Simulation summary

According to r²SCAN+rVV10, a shorted capacitor of wurtzite AlN (0001) between C-ended TiC(111) electrodes (8 cation planes thick, rock-salt TiC strained to fit the film, abrupt single-domain model, at the interface that the polarization points toward) (remark: not checked against measurements) has an areal density of contacts from the film's Al to the electrode's C of 12.0 per nm², a shortest length of contacts from the film's Al to the electrode's C of 1.99 Å and a mean length of contacts from the film's Al to the electrode's C of 1.99 Å.